Simulation summary

According to LDA, a slab model of the (001) surface of HfNb6Mo2 (approximately 9 Å thick, indexed in the ordered unit cell, with Ta on the outermost Nb sites) has a vacuum work function of 3.41 eV.